DFT results

Compound, Symmetry, System, Functional, Remark, Result
ScZr2Au6, C2/m, "(100) surface, 6.5 Å film", r²SCAN, -, mean distance to the nearest neighbour 2.755 Å; distance between the film's outermost nuclei 5.540 Å; shortest distance between two atoms 2.717 Å
intermetallic CrPdPt3, Cm, -, r²SCAN, -, bulk modulus 216 GPa
AgP2VS6, -, "Sb_P center in a sheet, 1 in 4", PBEsol+SOC, not the ground state, "net spin moment of the cell 4 μB; largest spin moment on one atom 1.819 μB; largest orbital moment on one atom, in size 0.053 μB"
CdZn7S7Se, Pm, "neutral S interstitial, 32-atom cell, from the pure elements", vdW-DF-cx, doubtful: it includes the strain energy of another functional's geometry, formation energy 1.5 eV